Calculated properties

formula	symmetry	system	functional	remark	result
GeSi₆C	R3m	-	DFT (r2SCAN)	-	volume 18.1 Å³/atom
Be2Zn5S5Te2	R3m	-	r²SCANh+SOC	-	calculated smallest direct gap 1.056 eV
LuSbO₄	Cmmm	-	DFT (LDA)	-	calculated smallest direct gap 1.550 eV
Cs₂TlInCl₄	P2/m	in the Cs₂TlInBr₄ lattice	DFT (r2SCAN)	without LO-TO splitting	highest zone-center phonon 121 cm-1
ordered Ta₁.₅Nb₀.₅Cr	P4/mmm	-	MS-PBEl	-	calculated band gap 0.00 eV
Ca₄PAsBr₂	P2/m	-	HISS	-	calculated smallest direct gap 2.514 eV
CsRb₂InI₆	R3	-	DFT (r2SCAN)	-	calculated band gap 2.30 eV
IrPdSi₂	Pmn2₁	-	mBEEF	-	density of states within about 0.2 eV of the Fermi level 0.169 states/eV per atom
Ir₄P₄Te₃S	R3	+1.5% (0001) biaxial strain	BLYP	-	energy relative to the unstrained cell 5.900 meV/atom; mean in-plane stress, positive in tension 3.226 GPa
Na₂YAgIBr₅	P1	-	hybrid DFT (HSE06)	-	bulk modulus 12 GPa
SnGe3O8	Immm	-	DFT (PBEsol)	-	formation energy -1.71 eV/atom
Pt2NiCuAl2	R3m	-	DFT (r2SCAN)	-	formation energy -0.44 eV/atom
LaPdPb₂Si	I4mm	in the LaPdGe₂Si lattice	DFT (PBEsol)	-	lowest optical phonon at the zone centre (negative if imaginary) 87.39 cm⁻¹
Cd₄HgSeTe₄	I-4	-	DFT (r2SCAN)	-	electron effective mass 0.07 m_e
Y₂OSeF₂	R-3m	-	RS-DDH+SOC	-	calculated smallest direct gap 4.266 eV
Ta₂PtGa₃	R-3m	-	DFT (PBEsol)	-	bulk modulus 198 GPa